r²SCAN gives NbRuGe (space group Ima2) a resistivity times mean free path along worst axis of 59.6 ×10⁻¹⁶ Ω m².

r²SCAN+rVV10 predicts that NaHg₂OsO₄ (space group I4̄m2) has an electron mass (along c) of 0.83 m_e.